DFT results

Q: What does r²SCAN + T-matrix give for a Na dopant on a C site in 4H-carborundum (4H phase, off-center Na_C(h) in the +3 charge state, akin to a vacancy-interstitial complex) (remark: not checked against measurements; the defect's scattering is probably a little low; a weak resonance can come from the cell's size)?
A: The ν_res for phonon scattering is 3.4 THz.